Relaxed structures from a DFT study of the reaction PH2C(CH3)3(g) → PH2* + C(CH3)3* (dissociative adsorption) at the two atoms of one dimer (bare Ge and bare Ge) on otherwise H-covered Ge(001)-2×1

They can include metastable forms and reference structures, such as a clean host or a free molecule. Learned potentials proposed many of the starting structures, and made any amorphous part.

A slab (C4Ge112H57P), relaxed in r2SCAN+rVV10 with the first 64 atoms held:
174
Lattice="16.001 0 0 0 16.001 0 0 0 27.5" pbc="T T F"
H 2 0.829 6
H 6 0.829 6
H 10.001 0.829 6
H 14.001 0.829 6
H 2 3.171 6
H 6 3.171 6
H 10.001 3.171 6
H 14.001 3.171 6
H 2 4.829 6
H 6 4.829 6
H 10.001 4.829 6
H 14.001 4.829 6
H 2 7.171 6
H 6 7.171 6
H 10.001 7.171 6
H 14.001 7.171 6
H 2 8.83 6
H 6 8.83 6
H 10.001 8.83 6
H 14.001 8.83 6
H 2 11.172 6
H 6 11.172 6
H 10.001 11.172 6
H 14.001 11.172 6
H 2 12.83 6
H 6 12.83 6
H 10.001 12.83 6
H 14.001 12.83 6
H 2 15.172 6
H 6 15.172 6
H 10.001 15.172 6
H 14.001 15.172 6
Ge 2 2 7
Ge 6 2 7
Ge 10.001 2 7
Ge 14.001 2 7
Ge 2 6 7
Ge 6 6 7
Ge 10.001 6 7
Ge 14.001 6 7
Ge 2 10.001 7
Ge 6 10.001 7
Ge 10.001 10.001 7
Ge 14.001 10.001 7
Ge 2 14.001 7
Ge 6 14.001 7
Ge 10.001 14.001 7
Ge 14.001 14.001 7
Ge 0 2 8.414
Ge 4 2 8.414
Ge 8.001 2 8.414
Ge 12.001 2 8.414
Ge 0 6 8.414
Ge 4 6 8.414
Ge 8.001 6 8.414
Ge 12.001 6 8.414
Ge 0 10.001 8.414
Ge 4 10.001 8.414
Ge 8.001 10.001 8.414
Ge 12.001 10.001 8.414
Ge 0 14.001 8.414
Ge 4 14.001 8.414
Ge 8.001 14.001 8.414
Ge 12.001 14.001 8.414
Ge 4.03 0 9.821
Ge 7.968 0 9.821
Ge 12.029 0 9.824
Ge 15.967 0 9.825
Ge 4.035 3.999 9.82
Ge 7.971 3.999 9.819
Ge 12.029 4.001 9.825
Ge 15.968 4.001 9.823
Ge 4.037 8 9.82
Ge 7.97 8.001 9.825
Ge 12.027 8 9.822
Ge 15.971 8.001 9.824
Ge 4.035 12.001 9.82
Ge 7.97 12.003 9.819
Ge 12.029 12 9.825
Ge 15.968 12.001 9.823
Ge 1.999 0 11.15
Ge 2.002 3.997 11.144
Ge 2.004 8 11.145
Ge 2.001 12.003 11.144
Ge 9.998 0 11.151
Ge 9.998 4.003 11.153
Ge 10.003 8.001 11.156
Ge 9.998 12 11.152
Ge 5.998 0 11.317
Ge 13.997 0 11.325
Ge 6.004 4.002 11.314
Ge 13.999 4.001 11.325
Ge 6 8.001 11.321
Ge 13.998 8 11.319
Ge 6.004 11.999 11.314
Ge 13.999 12 11.325
Ge 2 2.001 12.513
Ge 9.993 2.001 12.513
Ge 2.011 5.997 12.505
Ge 9.971 6.002 12.523
Ge 2.011 10.003 12.505
Ge 9.97 10.001 12.521
Ge 2 14 12.513
Ge 9.993 14.001 12.513
Ge 6.003 2 12.773
Ge 13.997 2.002 12.79
Ge 6.034 5.994 12.775
Ge 14.007 6.007 12.789
Ge 6.033 10.007 12.775
Ge 14.006 9.994 12.789
Ge 6.002 14.001 12.773
Ge 13.996 13.999 12.79
Ge 3.91 5.99 14.044
Ge 3.91 10.01 14.044
Ge 0.118 2.001 14.075
Ge 3.887 1.999 14.067
Ge 8.111 2.009 14.073
Ge 11.874 1.999 14.076
Ge 0.133 6 14.072
Ge 11.876 5.973 14.072
Ge 8.115 6.111 14.114
Ge 8.115 9.891 14.113
Ge 0.133 10 14.073
Ge 11.874 10.028 14.07
Ge 0.118 14 14.075
Ge 3.887 14 14.067
Ge 8.111 13.994 14.073
Ge 11.874 14.002 14.076
Ge 10.995 8.001 15.162
Ge 0.758 0 15.334
Ge 3.253 0 15.328
Ge 8.737 0 15.329
Ge 11.233 0 15.336
Ge 0.765 4 15.333
Ge 3.262 4.005 15.324
Ge 8.703 4.04 15.305
Ge 11.202 3.99 15.336
Ge 0.827 7.999 15.304
Ge 3.309 8 15.293
Ge 0.766 12 15.333
Ge 3.262 11.995 15.325
Ge 8.703 11.961 15.304
Ge 11.201 12.011 15.335
Ge 8.486 8.002 15.721
H 14.041 9.291 16.624
H 14.029 6.713 16.659
H 3.823 8 16.744
H 0.223 -0.001 16.778
H 3.788 0 16.772
H 8.207 0 16.775
H 11.771 0 16.779
H 0.229 4.009 16.778
H 3.796 4.008 16.768
H 8.207 3.998 16.764
H 11.749 4.001 16.78
H 0.373 7.997 16.772
H 0.229 11.991 16.778
H 3.796 11.994 16.769
H 8.207 12.002 16.764
H 11.747 12 16.78
P 11.539 8.023 17.466
C 13.929 6.748 17.747
C 13.939 9.286 17.713
H 13.407 10.192 18.011
H 13.389 5.855 18.07
H 10.877 6.951 18.098
H 10.886 9.12 18.064
H 14.944 9.328 18.139
H 14.933 6.709 18.174
C 13.227 8.027 18.212
C 13.097 8.048 19.736
H 12.567 7.169 20.108
H 12.576 8.942 20.083
H 14.097 8.049 20.178

A slab (C4Ge112H57P), relaxed in r2SCAN+rVV10 with the first 64 atoms held:
174
Lattice="16.001 0 0 0 16.001 0 0 0 27.5" pbc="T T F"
H 2 0.829 6
H 6 0.829 6
H 10.001 0.829 6
H 14.001 0.829 6
H 2 3.171 6
H 6 3.171 6
H 10.001 3.171 6
H 14.001 3.171 6
H 2 4.829 6
H 6 4.829 6
H 10.001 4.829 6
H 14.001 4.829 6
H 2 7.171 6
H 6 7.171 6
H 10.001 7.171 6
H 14.001 7.171 6
H 2 8.83 6
H 6 8.83 6
H 10.001 8.83 6
H 14.001 8.83 6
H 2 11.172 6
H 6 11.172 6
H 10.001 11.172 6
H 14.001 11.172 6
H 2 12.83 6
H 6 12.83 6
H 10.001 12.83 6
H 14.001 12.83 6
H 2 15.172 6
H 6 15.172 6
H 10.001 15.172 6
H 14.001 15.172 6
Ge 2 2 7
Ge 6 2 7
Ge 10.001 2 7
Ge 14.001 2 7
Ge 2 6 7
Ge 6 6 7
Ge 10.001 6 7
Ge 14.001 6 7
Ge 2 10.001 7
Ge 6 10.001 7
Ge 10.001 10.001 7
Ge 14.001 10.001 7
Ge 2 14.001 7
Ge 6 14.001 7
Ge 10.001 14.001 7
Ge 14.001 14.001 7
Ge 0 2 8.414
Ge 4 2 8.414
Ge 8.001 2 8.414
Ge 12.001 2 8.414
Ge 0 6 8.414
Ge 4 6 8.414
Ge 8.001 6 8.414
Ge 12.001 6 8.414
Ge 0 10.001 8.414
Ge 4 10.001 8.414
Ge 8.001 10.001 8.414
Ge 12.001 10.001 8.414
Ge 0 14.001 8.414
Ge 4 14.001 8.414
Ge 8.001 14.001 8.414
Ge 12.001 14.001 8.414
Ge 4.033 0 9.823
Ge 7.968 0 9.823
Ge 12.029 0 9.823
Ge 15.97 0 9.823
Ge 4.038 4.001 9.825
Ge 7.965 3.999 9.821
Ge 12.027 4.001 9.824
Ge 15.973 4 9.821
Ge 4.039 8 9.823
Ge 7.964 8.001 9.822
Ge 12.028 8 9.819
Ge 15.975 8.001 9.82
Ge 4.038 11.999 9.825
Ge 7.966 12.002 9.822
Ge 12.026 12 9.824
Ge 15.973 12.001 9.821
Ge 2.001 0 11.149
Ge 2.003 4 11.148
Ge 2.005 8 11.146
Ge 9.998 8 11.143
Ge 2.003 12.001 11.148
Ge 9.998 0 11.153
Ge 9.992 3.999 11.15
Ge 9.993 11.999 11.152
Ge 6 0.001 11.323
Ge 13.999 0 11.32
Ge 6.004 4.01 11.33
Ge 14.002 3.995 11.313
Ge 6 8 11.33
Ge 14.002 8.001 11.306
Ge 6.005 11.991 11.33
Ge 14.001 12.006 11.313
Ge 2.002 2.001 12.513
Ge 9.994 2.001 12.515
Ge 2.008 6.001 12.51
Ge 9.958 6.003 12.508
Ge 2.009 10 12.511
Ge 9.962 9.995 12.512
Ge 2.002 14 12.512
Ge 9.995 13.999 12.515
Ge 6.006 2.003 12.783
Ge 13.999 2 12.781
Ge 6.035 6.006 12.803
Ge 14.009 6.002 12.763
Ge 6.037 9.994 12.802
Ge 14.009 10 12.765
Ge 6.006 13.999 12.781
Ge 13.999 14 12.783
Ge 11.877 5.983 14.02
Ge 11.877 10.022 14.028
Ge 0.117 1.999 14.069
Ge 3.885 2.001 14.072
Ge 8.118 2.013 14.083
Ge 11.88 2.002 14.07
Ge 0.119 5.999 14.064
Ge 3.895 6 14.065
Ge 8.134 6.124 14.136
Ge 8.136 9.876 14.137
Ge 0.12 10.002 14.065
Ge 3.897 10 14.064
Ge 0.118 14.002 14.07
Ge 3.886 14 14.07
Ge 8.118 13.99 14.081
Ge 11.881 14.002 14.072
Ge 11.076 7.999 15.183
Ge 0.754 0 15.331
Ge 3.25 0 15.33
Ge 8.746 0 15.333
Ge 11.243 0.002 15.333
Ge 0.751 4 15.328
Ge 3.249 4.005 15.33
Ge 8.728 4.045 15.311
Ge 11.228 4.009 15.315
Ge 0.763 8 15.321
Ge 3.259 8.001 15.327
Ge 0.757 12.001 15.328
Ge 3.253 11.996 15.328
Ge 8.725 11.957 15.311
Ge 11.223 11.997 15.319
Ge 8.549 7.999 15.776
H 0.217 -0.001 16.775
H 3.78 0 16.776
H 8.223 -0.001 16.781
H 11.783 0.002 16.775
H 0.207 4.008 16.77
H 3.776 4.003 16.777
H 8.249 4.006 16.777
H 11.795 4.023 16.751
H 0.22 8 16.769
H 3.775 8.002 16.778
H 0.219 11.992 16.772
H 3.78 12 16.775
H 8.24 11.998 16.775
H 11.79 11.965 16.757
H 13.366 6.861 17.101
P 12.463 7.946 17.12
H 13.36 9.033 17.182
H 10.036 6.653 18.131
H 10.064 9.203 18.21
H 11.418 5.724 18.745
C 11.705 7.891 18.803
C 10.832 6.636 18.879
H 11.462 10.062 18.888
C 10.857 9.156 18.961
H 13.437 6.95 19.74
C 12.82 7.843 19.849
H 13.466 8.721 19.794
H 10.362 6.593 19.865
H 10.384 9.143 19.946
H 12.37 7.82 20.845
